Formula	Space group	Case	Theory	Result
Ti$_8$CN$_3$	P-4m2	neutral N vacancy defect (site 2 of 2), cell size N$_{atoms}$ = 24	PBEsol	N(E) within ~0.4 eV of E$_F$ 0.701 states/eV per atom
HfMoSb$_4$	Cm	-	r²SCAN	cell parameter a 10.31 Å; cell length b 3.668 Å; lattice parameter c 8.439 Å